Simulation summary

ordered AlAs0.5Sb0.5(11-20) slab (space group P3m1, no. 156), 8.4-Å-thick slab / HSE / E_vac − E_CBM: 3.56 eV
ordered In0.5Ga0.25Al0.25As(010) slab (space group Cm, no. 8), 6.3-Å-thick slab / GGA-PBE / E_surf: 0.55 J m⁻²